First-principles data

According to r2SCAN meta-GGA, Ti4Pt2Si3Ge (Amm2) has an electronic density of states near the Fermi level (within about 0.4 eV) of 0.581 states/eV per atom, a Voigt–Reuss–Hill shear modulus of 98.12 GPa, a Young's modulus (Voigt–Reuss–Hill average) of 248.2 GPa, an E_mix (ref. Ti2PtSi2 and Ti2PtGe2, both P4/mbm) of 1.083 meV/atom, a ν (Hill average) of 0.265 and a polycrystalline longitudinal sound velocity of 6.112 km s⁻¹.